Computed values

According to r²SCAN+U+rVV10, sodium manganese trichloride (NaMnCl₃) [R3̄, rhombohedral] has a conduction-band density of states effective mass of 14.43 m₀, a smallest vertical gap to the next band up among states near the conduction band edge of 0.00 eV, a m*e along the lightest axis of 5.25 m₀, an energy of the next band above the CBM at the same k-point, relative to the CBM of 0.10 eV, a valence-band DOS effective mass of 9.57 m₀ and a minimum splitting between the top two valence bands near the VBM of 0.00 eV.
According to r²SCAN+D4, ZrPI [Pmmn, orthorhombic] has a conduction-band density of states effective mass of 2.60 m₀, a smallest vertical gap to the next band up among states near the conduction band edge of 0.08 eV, a m*e along the lightest axis of 0.32 m₀, a heaviest principal electron mass of 2.87 m₀, an energy of the next band above the CBM at the same k-point, relative to the CBM of 1.04 eV and a valence-band DOS effective mass of 0.25 m₀.
According to DFT (r2SCAN), Ga₂GeO₅ [C2/c, monoclinic] has a conduction-band density of states effective mass of 0.26 m₀, a m*e along the lightest axis of 0.26 m₀, a heaviest principal electron mass of 0.28 m₀, an energy of the next band above the CBM at the same k-point, relative to the CBM of 3.31 eV, a valence-band DOS effective mass of 6.96 m₀ and a hole effective mass in the lightest direction of 1.36 m₀.
At the r²SCAN+rVV10 level, CuFeS2 [I-42d] shows a conduction-band density of states effective mass of 1.81 m₀, a m*e along the lightest axis of 1.33 m₀, a heaviest principal electron mass of 1.78 m₀, an energy of the next band above the CBM at the same k-point, relative to the CBM of 0.28 eV, a valence-band DOS effective mass of 1.84 m₀ and a hole effective mass in the lightest direction of 0.79 m₀.